amorphous InGaZnO₄ with a low mass density of 4.75 g cm⁻³, O atom (bonded to 2 Ga and 1 Zn; 3.71 Å from the defect) at interstitial H (charge -1; as H on metal; nearest metals In at 1.7 Å, In at 3.0 Å, Ga at 3.2 Å, In at 3.3 Å and Zn at 3.6 Å) by r²SCAN (remark: not checked against measurements; a learned potential made the glass; usually not the lowest form at this charge; without the cell's charged background, about 0.2 eV higher per unit of positive charge; with the core hole its sign may differ) -> initial-state O 1s binding-energy shift (relative to its element's mean in the defect-free film) 0.21 eV, initial-state O 1s binding-energy shift (relative to the same atom without the defect) -0.05 eV
amorphous InZnO_x (In/Zn = 2/1), O atom (bonded to 2 In and 1 Zn; 2.94 Å from the defect) at interstitial H (charge +1; as a hydroxyl; nearest metals In at 2.4 Å, In at 2.7 Å, In at 2.8 Å, In at 2.9 Å and In at 3.3 Å) by r²SCAN (remark: not checked against measurements; a learned potential made the glass; without the cell's charged background, about 0.2 eV higher per unit of positive charge; with the core hole its sign may differ) -> initial-state O 1s binding-energy shift (relative to its element's mean in the defect-free film) -0.35 eV, initial-state O 1s binding-energy shift (relative to the same atom without the defect) 0.12 eV
amorphous InGaZnO_x (In/Ga/Zn molar ratio 5/1/6), O atom (bonded to 3 In and 1 Zn; 2.99 Å from the defect) at interstitial H (charge +1; as a hydroxyl; nearest metals Zn at 2.5 Å, In at 2.5 Å, Ga at 2.6 Å, Zn at 2.7 Å and Zn at 3.0 Å) by r²SCAN (remark: not checked against measurements; a learned potential made the glass; includes a lasting rearrangement of the glass; without the cell's charged background, about 0.2 eV higher per unit of positive charge; with the core hole its sign may differ) -> initial-state O 1s binding-energy shift (relative to its element's mean in the defect-free film) 0.20 eV, initial-state O 1s binding-energy shift (relative to the same atom without the defect) 0.24 eV
amorphous InGaZnO_x (In/Ga/Zn molar ratio 5/1/3), O atom (bonded to 1 In, 1 Ga and 2 Zn; to 1 Ga and 2 Zn without the defect; 2.88 Å from the defect) at an O vacancy holding two H (charge 0; as two H on metals; the missing O was bonded to 2 In and 1 Zn; nearest metals In at 2.1 Å, In at 2.1 Å, Zn at 2.2 Å, In at 3.2 Å and Zn at 3.2 Å) by r²SCAN (remark: not checked against measurements; a learned potential made the glass; with the core hole its sign may differ) -> initial-state O 1s binding-energy shift (relative to its element's mean in the defect-free film) 0.58 eV, initial-state O 1s binding-energy shift (relative to the same atom without the defect) 0.15 eV
amorphous InGaZnO_x (In/Ga/Zn molar ratio 1/3/2), O atom (bonded to 2 Ga and 1 Zn; 2.91 Å from the defect) at interstitial H (charge -1; as H on metal; nearest metals Zn at 1.7 Å, Zn at 1.7 Å, Zn at 2.4 Å, Zn at 3.1 Å and In at 3.1 Å) by r²SCAN (remark: not checked against measurements; a learned potential made the glass; usually not the lowest form at this charge; without the cell's charged background, about 0.2 eV higher per unit of positive charge; with the core hole its sign may differ) -> initial-state O 1s binding-energy shift (relative to its element's mean in the defect-free film) 0.20 eV, initial-state O 1s binding-energy shift (relative to the same atom without the defect) 0.07 eV
amorphous InZnO_x (In/Zn = 1/2), O atom (neighbours Zn at 2.02 Å (which has 4 O), Zn at 2.06 Å (4 O), Zn at 2.09 Å (4 O), In at 2.12 Å (5 O); 2.34 Å from the defect) at an O vacancy (charge +2; the missing O was bonded to 3 In and 2 Zn; nearest metals Zn at 2.2 Å, In at 2.4 Å, In at 2.4 Å, Zn at 2.4 Å and In at 2.6 Å) by r²SCAN (remark: not checked against measurements; a learned potential made the glass; without the cell's charged background, about 0.2 eV higher per unit of positive charge; with the core hole its sign may differ) -> initial-state O 1s binding-energy shift (relative to its element's mean in the defect-free film) 0.60 eV, initial-state O 1s binding-energy shift (relative to the same atom without the defect) 1.00 eV
amorphous InGaZnO_x (In/Ga/Zn molar ratio 1/3/6), O atom (bonded to 1 In, 1 Ga and 1 Zn; 3.62 Å from the defect) at an O vacancy holding one H (charge +1; as H on metal; the missing O was bonded to 1 Ga and 2 Zn; nearest metals Ga at 1.8 Å, Zn at 1.9 Å, Zn at 2.3 Å, Zn at 2.6 Å and Ga at 3.3 Å) by r²SCAN (remark: not checked against measurements; a learned potential made the glass; without the cell's charged background, about 0.2 eV higher per unit of positive charge; with the core hole its sign may differ) -> initial-state O 1s binding-energy shift (relative to its element's mean in the defect-free film) -0.30 eV, initial-state O 1s binding-energy shift (relative to the same atom without the defect) 0.13 eV
amorphous In-Ga-Zn oxide (In:Ga:Zn = 10:1:1), O atom (neighbours Ga at 1.87 Å (which has 4 O), In at 2.11 Å (4 O), In at 2.15 Å (5 O); 2.5 Å from the defect) at an O vacancy (charge 0; the missing O was bonded to 3 In; nearest metals In at 1.8 Å, In at 2.3 Å, In at 2.3 Å, In at 3.1 Å and In at 3.6 Å) by r²SCAN (remark: not checked against measurements; a learned potential made the glass; it may ionize in a larger cell; with the core hole its sign may differ) -> initial-state O 1s binding-energy shift (relative to its element's mean in the defect-free film) 0.45 eV, initial-state O 1s binding-energy shift (relative to the same atom without the defect) 0.27 eV
amorphous InZnO_x (In/Zn = 1/3), O atom (bonded to 2 In and 2 Zn; 3.69 Å from the defect) at interstitial H (charge -1; as a hydroxyl; nearest metals Zn at 2.4 Å, Zn at 2.5 Å, Zn at 2.6 Å, Zn at 2.6 Å and Zn at 2.7 Å) by r²SCAN (remark: not checked against measurements; a learned potential made the glass; it may ionize in a larger cell; metals trap two of the electrons, and in HSE06 such forms are almost never as stable as charge +1; without the cell's charged background, about 0.2 eV higher per unit of positive charge; with the core hole its sign may differ) -> initial-state O 1s binding-energy shift (relative to its element's mean in the defect-free film) 0.31 eV, initial-state O 1s binding-energy shift (relative to the same atom without the defect) 0.04 eV
amorphous In-Ga-Zn oxide (In:Ga:Zn = 3:1:2), O atom (bonded to 1 In and 2 Zn; 3.49 Å from the defect) at an O vacancy holding one H (charge +1; as H on metal; the missing O was bonded to 3 In and 1 Ga; nearest metals In at 2.0 Å, In at 2.2 Å, In at 2.3 Å, Ga at 2.8 Å and Zn at 3.2 Å) by r²SCAN (remark: not checked against measurements; a learned potential made the glass; without the cell's charged background, about 0.2 eV higher per unit of positive charge; with the core hole its sign may differ) -> initial-state O 1s binding-energy shift (relative to its element's mean in the defect-free film) -0.37 eV, initial-state O 1s binding-energy shift (relative to the same atom without the defect) -0.05 eV
amorphous In-Zn oxide (In:Zn = 1:1), O atom (of a hydroxyl; neighbours In at 2.12 Å (which has 5 O), In at 2.16 Å (5 O), Zn at 2.46 Å (5 O); H at 1.040 Å; 1.04 Å from the defect) at interstitial H (charge +1; as a hydroxyl; nearest metals Zn at 2.4 Å, In at 2.5 Å, Zn at 2.6 Å, In at 2.7 Å and Zn at 2.7 Å) by r²SCAN (remark: not checked against measurements; a learned potential made the glass; includes a lasting rearrangement of the glass; without the cell's charged background, about 0.2 eV higher per unit of positive charge; with the core hole its sign may differ) -> initial-state O 1s binding-energy shift (relative to its element's mean in the defect-free film) 0.25 eV, initial-state O 1s binding-energy shift (relative to the same atom without the defect) 0.78 eV
amorphous InGaZnO_x (In/Ga/Zn molar ratio 2/1/1), O atom (bonded to 3 In; 3.00 Å from the defect) at an O vacancy (charge +2; the missing O was bonded to 1 In and 2 Ga; nearest metals In at 2.0 Å, Ga at 2.6 Å, Ga at 2.7 Å, Zn at 3.1 Å and Zn at 3.3 Å) by r²SCAN (remark: not checked against measurements; a learned potential made the glass; without the cell's charged background, about 0.2 eV higher per unit of positive charge; with the core hole its sign may differ) -> initial-state O 1s binding-energy shift (relative to its element's mean in the defect-free film) -0.03 eV, initial-state O 1s binding-energy shift (relative to the same atom without the defect) 0.30 eV
amorphous In-Ga-Zn oxide (In:Ga:Zn = 4:2:3), O atom (bonded to 2 In, 1 Ga and 1 Zn; 3.09 Å from the defect) at an O vacancy (charge 0; the missing O was bonded to 1 In and 2 Ga; nearest metals Ga at 1.5 Å, In at 1.7 Å, Ga at 2.9 Å, In at 3.0 Å and Zn at 3.2 Å) by r²SCAN (remark: not checked against measurements; a learned potential made the glass; with the core hole its sign may differ) -> initial-state O 1s binding-energy shift (relative to its element's mean in the defect-free film) 0.07 eV, initial-state O 1s binding-energy shift (relative to the same atom without the defect) -0.04 eV
amorphous InGaO_x (In/Ga = 1/2), O atom (bonded to 1 In and 2 Ga; 2.85 Å from the defect) at an O vacancy (charge +2; the missing O was bonded to 4 Ga; nearest metals Ga at 2.1 Å, Ga at 2.1 Å, Ga at 2.1 Å, Ga at 2.2 Å and Ga at 3.3 Å) by r²SCAN (remark: not checked against measurements; a learned potential made the glass; without the cell's charged background, about 0.2 eV higher per unit of positive charge; with the core hole its sign may differ) -> initial-state O 1s binding-energy shift (relative to its element's mean in the defect-free film) 0.23 eV, initial-state O 1s binding-energy shift (relative to the same atom without the defect) -0.15 eV
amorphous InGaO_x (In/Ga = 1/1), O atom (bonded to 2 In and 2 Ga; 2.76 Å from the defect) at an O vacancy (charge +2; the missing O was bonded to 2 In and 1 Ga; nearest metals In at 2.2 Å, In at 2.4 Å, Ga at 2.8 Å, Ga at 3.1 Å and Ga at 3.4 Å) by r²SCAN (remark: not checked against measurements; a learned potential made the glass; includes a lasting rearrangement of the glass; without the cell's charged background, about 0.2 eV higher per unit of positive charge; with the core hole its sign may differ) -> initial-state O 1s binding-energy shift (relative to its element's mean in the defect-free film) 0.14 eV, initial-state O 1s binding-energy shift (relative to the same atom without the defect) 0.32 eV
amorphous InZnO_x (In/Zn = 5/1), O atom (bonded to 3 In; 2.73 Å from the defect) at interstitial H (charge -1; as H on metal; nearest metals Zn at 1.6 Å, In at 1.9 Å, In at 2.9 Å, Zn at 3.1 Å and In at 3.5 Å) by r²SCAN (remark: not checked against measurements; a learned potential made the glass; usually not the lowest form at this charge; without the cell's charged background, about 0.2 eV higher per unit of positive charge; with the core hole its sign may differ) -> initial-state O 1s binding-energy shift (relative to its element's mean in the defect-free film) 0.21 eV, initial-state O 1s binding-energy shift (relative to the same atom without the defect) -0.15 eV